TiV4W (3 1 0) (C2/m) by r²SCAN -> surface energy per unit area 2.6 J m-2
YNiHg (Cmcm) by r²SCAN -> shear modulus of elasticity 32 GPa, modulus of elasticity in tension 84 GPa
SnH4 (C2/c), (100) surface by r2SCAN+rVV10 -> surface energy per unit area 0.1 J m-2
Sc2PTe (R-3m) by r2SCAN+rVV10 -> ρ_calc 4.76 g cm⁻³, cohesive energy 5.22 eV atom⁻¹, electronic DOS g(EF) 0.437 per eV per atom